First-principles data

Crystal  Space group  System  Method  Remark  Result
CsTl2TaSe4  I-42m  -  DFT-r2SCAN  -  hole effective mass (harmonic mean over directions) 0.689 m0; Hill-averaged shear modulus GH 6.33 GPa; VRH Young's modulus 17.03 GPa; elastic tensor component C11 49.29 GPa; elastic tensor component C12 8.18 GPa
NaFeAlH₆  P312  (0001)-plane biaxial strain: -0.75%  DFT-HSE06  doubtful  hole effective mass (harmonic mean over directions) 7.044 m0